First-principles data

With HSE06 hybrid DFT, we obtain for delafossite LaCuO2 [R-3m] (-1.2% biaxial strain in the (0001) plane) a theoretical smallest direct gap of 4.019 eV, an energy relative to the unstrained cell of 2.964 meV/atom and a mean in-plane stress, positive in tension of -2.220 GPa.
Calculations on CsTaN2 [I-42d] with DFT (PBEsol) (remark: without LO-TO splitting) yield a highest zone-center phonon of 1079 cm⁻¹.